Calculated properties

Calculations on Se substituting for Te (site 1 of 2) in W3S4Te2 (Cm) (1 in 6) with HSE12 yield a calculated widest gap near the Fermi level of 1.502 eV and a calculated gap between filled and empty levels of 1.502 eV.

Calculations on a neutral gallium vacancy (next to 4 P) in In5Ga2P5As2 (Imm2) (28-atom supercell) with HSE06 hybrid DFT yield a calculated widest gap near the Fermi level of 1.014 eV and a calculated gap between filled and empty levels of 0.000 eV.

With HSE06 hybrid DFT, we obtain for As substituting for Se (site 2 of 5) in Cd8S3Se5 (P3m1) (1 in 15) (remark: doubtful: differences from other cells or methods may come from unequal k-meshes, smearings or other settings) a calculated widest gap near the Fermi level of 1.181 eV.

With r²SCAN+rVV10, we obtain for cobalt replacing thallium in NaLa2TlTe4 (P2/m) (1 of 4 replaced) a calculated widest gap near the Fermi level of 1.259 eV and a calculated gap between filled and empty levels of 1.259 eV.

With DD-r²SCANH, we obtain for Mg2C3 (dimagnesium tricarbide) (Pnnm) a calculated widest gap near the Fermi level of 3.035 eV and a calculated gap between filled and empty levels of 3.035 eV.

With DD-PBE0+SOC, we obtain for barium replacing strontium in cubic perovskite strontium metasilicate (1 of 8 replaced) a calculated widest gap near the Fermi level of 5.500 eV and a calculated gap between filled and empty levels of 5.500 eV.

Calculations on InAl3AsSb3 (Pm) with DD-r²SCANH yield a calculated widest gap near the Fermi level of 0.979 eV and a calculated gap between filled and empty levels of 0.979 eV.

Calculations on iron replacing zirconium in ZrGeO4 (zirconium orthogermanate) (C2/c) (1 of 4 replaced) with r2SCAN meta-GGA yield a calculated widest gap near the Fermi level of 1.978 eV and a calculated gap between filled and empty levels of 0.000 eV.

With HSE06 hybrid DFT, we obtain for titanium replacing iron (site 2 of 2) in orthorhombic iron disilicide (1 of 8 replaced) (remark: doubtful: the cell isn't fully relaxed) a calculated widest gap near the Fermi level of 0.475 eV and a calculated gap between filled and empty levels of 0.339 eV. In the lab, undoped FeSi2 (β, Cmce) shows a band gap of 0.85 eV (direct).

With HSE06 hybrid DFT, we obtain for hafnium replacing scandium (site 1 of 4) in Sc4In3AlN8 (R3m) (8.33% Hf substitution) (remark: doubtful: the k-mesh, or the interpolation on it, may be too coarse) a calculated widest gap near the Fermi level of 2.004 eV.

With HSE06 hybrid DFT, we obtain for neutral antisite gallium on the indium sublattice (site 2 of 2) in In3Ga3Al2P8 (P-4) (32-atom supercell) a calculated widest gap near the Fermi level of 2.310 eV and a calculated gap between filled and empty levels of 2.310 eV.

With TASK, we obtain for a neutral cadmium vacancy (next to 4 S) in Cd5S2Se3 (I-4m2) (30-atom supercell) a calculated widest gap near the Fermi level of 2.342 eV and a calculated gap between filled and empty levels of 0.000 eV.

Calculations on BeP2 (C2/c) with HSE06 hybrid DFT yield a calculated widest gap near the Fermi level of 1.601 eV and a calculated gap between filled and empty levels of 1.601 eV.

With r2SCAN meta-GGA, we obtain for Pb8Se3Te5 (P-4m2) a calculated widest gap near the Fermi level of 0.647 eV and a calculated gap between filled and empty levels of 0.647 eV.

With DFT-LDA, we obtain for a two-dimensional (2D) nanosheet of PtSe2 (platinum(IV) selenide) a calculated widest gap near the Fermi level of 1.290 eV and a calculated gap between filled and empty levels of 1.290 eV.

Calculations on PbCdI4 (C2/m) with DD-RSH-CAM yield a calculated widest gap near the Fermi level of 3.441 eV and a calculated gap between filled and empty levels of 3.441 eV.

Calculations on barium replacing rubidium (site 1 of 2) in hexagonal rubidium hexafluorogermanate (P63mc) (1 of 8 replaced) with HSE06 hybrid DFT yield a calculated widest gap near the Fermi level of 4.705 eV and a calculated gap between filled and empty levels of 1.440 eV.

With HISS, we obtain for antimony replacing phosphorus (site 2 of 2) in HgP2 (Cm) (1 of 24 replaced) a calculated widest gap near the Fermi level of 0.779 eV and a calculated gap between filled and empty levels of 0.779 eV.

With r2SCAN meta-GGA, we obtain for a neutral Li interstitial in Zn2Ti3O8 (C2/m) (26-atom cell) (remark: doubtful) a calculated widest gap near the Fermi level of 2.730 eV.

Calculations on a neutral nitrogen vacancy (site 5 of 5) in Ga8N7P (Cm) (32-atom supercell) with DFT (PBEsol) yield a calculated widest gap near the Fermi level of 0.602 eV and a calculated gap between filled and empty levels of 0.000 eV.

Calculations on Mg2Zn2S3Te (Cm) with HSE06 hybrid DFT yield a calculated widest gap near the Fermi level of 2.233 eV and a calculated gap between filled and empty levels of 2.233 eV.

With r2SCAN meta-GGA, we obtain for indium replacing tin in SnGe3SeTe3 (Pm) (1 of 4 replaced) a calculated widest gap near the Fermi level of 0.309 eV and a calculated gap between filled and empty levels of 0.000 eV.

Calculations on Ba2GeTe2F2 (P-4m2) with HLE16 yield a calculated widest gap near the Fermi level of 1.262 eV and a calculated gap between filled and empty levels of 1.262 eV.

With r2SCAN meta-GGA, we obtain for Cd4S3Te (Pm) a calculated widest gap near the Fermi level of 0.808 eV and a calculated gap between filled and empty levels of 0.808 eV.